Calculated properties

ωB97X-D3(BJ) predicts that the exit-channel complex of the gas-phase VCl4 + H → VCl3 + HCl abstraction (S = 1) has a ΔS(298 K, 1 bar) relative to separated reactants of -65.7 J/(mol K).
HSE06 ΔSCF on r2SCAN+rVV10 geometries predicts that a surface Si atom (bonded to H and 2 Si, and to O of the adsorbate; 1.4 Å below the adsorbate-free surface's top heavy atom) beside reacted SOCl2 (split into Cl2S (with no bond to the surface) and O (on Si)) on (OH + H)/Si(100)-(2×1) (one pair per dimer, all OH on one side of the row) (θ = 0.85 nm⁻²) (remark: its lab check passed, but had no case like this; the surface is metastable, as it has a lower form; other products may be lower) has a Si 2p3/2 binding energy (referenced to the vacuum level of the adsorbate-free surface, calibrated to one measured line) of 104.83 eV and a Si 2p3/2 relative binding energy (substrate line set to zero) of 1.15 eV.
r2SCAN+rVV10 on rescaled r2SCAN geometries gives the B interstitial in niobium trialuminide (space group I4/mmm) (minimum-energy position, 4 Al and 2 Nb around B, α-B (rhombohedral) as the reservoir) (remark: not checked against measurements) a solution energy without ZPE correction of 1.68 eV.
rev-vdW-DF2 predicts that the band of the bend of CH bonded to two C (mixed with the motion of the slab's own bonds; the 8th highest in wavenumber of 8 such; one mode per cell) at the reacting site after the step O-H* + SiPh(OMe)3 → O-SiPh(OMe)2* + MeOH on SiO2(101) (α-cristobalite, 4.9 single silanols/nm²) (cell covering 1.6 square nanometres) (remark: such values missed their lab check in r2SCAN+rVV10; the product may have lower forms; less sure, as it couples to atoms that were held) has a harm. freq. of 690 cm⁻¹.
r²SCAN gives carbon trapped by the phosphorus vacancy in molybdenum monophosphide (space group P-6m2) (remark: not checked against measurements) a log₁₀ cv for 50% C trapping at 100 °C (cv in vacancies per host atom) of -65.1, a log₁₀ cv for 50% C trapping at 400 °C (cv in vacancies per host atom) of -36.3 and a log₁₀ cv for 50% C trapping at 800 °C (cv in vacancies per host atom) of -22.9.
r²SCAN gives a vacancy–N defect pair (V(Zr)–N(i)) in zirconium trialuminide (space group Pm-3m) (remark: not checked against measurements) a ΔEf relative to the most stable N site (Al-rich limit set by E_f = 0 for a native defect) of 0.00 eV, a ΔEf relative to the most stable N site (Zr-rich limit set by E_f = 0 for a native defect) of 1.13 eV and a formation energy relative to the most stable N site, at the midpoint of the chemical potential range of 0.31 eV.
RPBE//rev-vdW-DF2 predicts that the reaction Ti(N(CH3)2)4(g) → Ti(s) + 4 HCN(g) + 2 H2(g) + 4 CH4(g) (remark: this method missed its lab check, putting depositions too far uphill) has a reaction energy (electronic) of 5.07 eV, a Gibbs free energy of reaction at 200 °C and 1 bar partial pressure of each gas of -1.98 eV, a Gibbs free energy of reaction at 300 °C and 1 bar partial pressure of each gas of -3.24 eV and a Gibbs free energy of reaction at 400 °C and 1 bar partial pressure of each gas of -4.50 eV.
r²SCAN gives the Al-Cl complex (substitutional Al and off-center substitutional Cl on two Ru sites) in elemental ruthenium (space group P6₃/mmc, hexagonal) (2.88 Å pair in a 96-site cell, parent sites 2.71 Å apart, 1 host atom common to both first shells, Cl–Ru coordination number 3) a change in relaxation volume upon pair formation of 0.2 Å3, a max. displacement of a matrix atom of 0.09 angstrom, an Al Bader charge of 1.93 e, a shortest aluminum-ruthenium distance of 2.61 angstrom, an Al off-site displacement of 0.08 angstrom and a Cl Bader charge of -0.50 e.
rev-vdW-DF2 gives solid Ti(C17H29)(C7H7) (C17H29 has SMILES CC(C)(C)c1cc(C(C)(C)C)[c-](C(C)(C)C)c1, C7H7 has SMILES C1=CC=C[CH-]C=C1) (molecular solid, space group: P21/c, formula units per primitive cell: 4, packing: hypothetical, from the Zr analog) a D_calc of 1.213 g/cm^3 and a lattice parameter (unique axis) of 20.604 angstrom.
PW6B95-D3(BJ) on a saddle from the learned potential OrbMol-v2 predicts that the gas-phase ligand exchange VOCl3 + Al(C2H5)3 → VO(C2H5)Cl2 + Al(C2H5)2Cl (remark: not checked against measurements; DFT didn't confirm this saddle) has an electronic energy of the transition state for step 2 of 2 on the singlet pathway relative to the separated reactants of -63.5 kJ mol⁻¹.
r²SCAN gives an H atom (neighbours Zn at 1.64 Å (which has 3 O), Zn at 1.66 Å (3 O); nearest O at 2.48 and 2.77 Å) at an O vacancy holding one H (charge -1; as H on metal; the missing O was bonded to 1 In, 1 Ga and 2 Zn; nearest metals Zn at 1.8 Å, Zn at 1.9 Å, Ga at 2.1 Å, In at 2.4 Å and In at 3.4 Å) in amorphous In-Ga-Zn-O (In:Ga:Zn = 2:3:1) (remark: such values missed their lab check, which had only other elements; a learned potential made the glass; metals trap two of the electrons, and in HSE06 such forms are almost never as stable as charge +1; the sign means little, as η is near 1) a ²H quadrupole coupling constant C_Q of -0.044 MHz and an asymmetry ηQ of the quadrupole coupling tensor of 0.89.
HSE06 on r2SCAN geometries predicts that Na on Cd's site at the Te core of the 30° Shockley partial in CdTe (space group F-43m) (Burgers vector 1/6⟨112⟩, line along ⟨110⟩, glide plane (111), lowest core structure found, one defect per 18.5 Å of line) (remark: not checked against measurements) has a thermodynamically stable defect charge state at the core, EF at 57% of the band gap above the VBM of 1 e and an equilibrium charge state q in the bulk for EF = E_VBM + 57% of Eg of -1 e.